Simulation summary

Q: What does HSE give for C2 Ca1 Hf2 N6 (R3̄m, rhombohedral)?
A: The computed band gap is 3.76 eV.

Q: What does r²SCAN give for the (100) surface plane of manganese iron silicide MnFe₄Si₃ (Amm2, orthorhombic)?
A: The surface energy is 1.83 J/m2.

Q: What does r²SCAN give for the chromium cobalt silicide CrCoSi₂ (P2₁, monoclinic)?
A: The energy of formation is -0.27 eV/atom.

Q: What does r²SCAN give for intermetallic LaPdGa (Pnma, orthorhombic)?
A: The bulk modulus is 84 GPa.

Q: What does r²SCAN give for Y5Si3 (P63/mcm)?
A: The shear modulus is 57 GPa and the Young's modulus is 136 GPa.

Task: estimate the r²SCAN result for the technetium cobalt germanide Tc₃CoGe₄ (R3, rhombohedral).
Answer: bulk modulus 187 GPa

Q: What does r²SCAN give for the cobalt copper beryllium silicide CoCuBeSi (F4̄3m, cubic)?
A: The computed band gap is 0.00 eV.

Q: What does r2SCAN+U give for La3CuO6 (P2/m)?
A: The energy of formation is -3.03 eV/atom.

Task: estimate the r2SCAN+rVV10 result for the (210) surface plane of cesium palladium iodide Cs₈PdI₆ (Fm3̄m, cubic).
Answer: surface energy 0.18 J/m2

Q: What does HSE give for the gallium niobium oxide Ga₄NbO₈ (C2/m, monoclinic)?
A: The computed least direct gap is 1.79 eV.

Q: What does r2SCAN+U give for the cobalt scandium aluminum oxide Co₂Sc₃AlO₈ (P4₃32, cubic)?
A: The computed band gap is 3.82 eV.

Q: What does HSE give for the strontium bismuth oxide Sr₂Bi₂O₅ (P3̄, trigonal)?
A: The computed band gap is 3.38 eV.

Task: estimate the GGA-PBEsol result for C1 N3 Ti5 (R3, rhombohedral).
Answer: bulk modulus 235 GPa

Q: What does LDA give for intermetallic La₄Os (I4₁/amd, tetragonal)?
A: The energy of formation is -0.07 eV/atom.

Task: estimate the r²SCAN result for the thallium niobium oxide TlNbO₃ (P2₁/c, monoclinic).
Answer: electronic permittivity by r2SCAN 6.06

Task: estimate the r2SCAN+U result for the lanthanum chromium oxide LaCrO₃ (Pnma, orthorhombic).
Answer: shear modulus 99 GPa and Young's modulus 252 GPa